Simulation summary

Q: What does r2SCAN give for an In atom (bonded to 5 O; 3.21 Å from the defect) at an O vacancy holding one H (charge -1; as H on metal; the missing O was bonded to 2 In and 1 Ga; nearest metals Ga at 1.9 Å, In at 2.1 Å, In at 2.3 Å, In at 3.2 Å and Ga at 3.3 Å) in a-In-Ga-O (cation ratio In:Ga = 2:1) (remark: not checked against measurements; a learned potential made the glass; metals trap two of the electrons, and in HSE06 such forms are almost never as stable as charge +1; without the cell's charged background, about 0.2 eV higher per unit of positive charge; with the core hole its sign may differ)?
A: The initial-state In 1s binding-energy shift (relative to its element's mean in the defect-free film) is -0.12 eV and the initial-state In 1s binding-energy shift (relative to the same atom without the defect) is -0.38 eV.

Q: What does r2SCAN give for an In atom (bonded to 5 O; 3.36 Å from the defect) at interstitial H (charge +1; as a hydroxyl; nearest metals In at 2.6 Å, In at 2.6 Å, In at 2.9 Å, In at 3.4 Å and In at 3.5 Å) in amorphous In-Zn oxide (In:Zn = 2:1) (remark: not checked against measurements; a learned potential made the glass; without the cell's charged background, about 0.2 eV higher per unit of positive charge; with the core hole its sign may differ)?
A: The initial-state In 1s binding-energy shift (relative to its element's mean in the defect-free film) is 0.17 eV and the initial-state In 1s binding-energy shift (relative to the same atom without the defect) is 0.04 eV.